DFT results

Calculations on InSnTe₂ in P4/mmm, #123 ((001) biaxial strain, ε∥ = +1%, ε⊥ = 0) with r²SCAN yield a nearest-neighbor distance averaged over all atoms of 3.142 angstrom, a distance from tellurium to the closest atom in its first coordination shell of 3.142 angstrom and a longest Te–neighbour distance in the first coordination sphere of 3.189 angstrom. With GGA-PBE, we obtain for Au3Ga3Bi2 in Pmm2 (on the lattice of Au3Ga3Sb2) a nearest-neighbor distance averaged over all atoms of 2.633 angstrom and an avg. 1NN shell distance (Bi site) of 3.022 angstrom.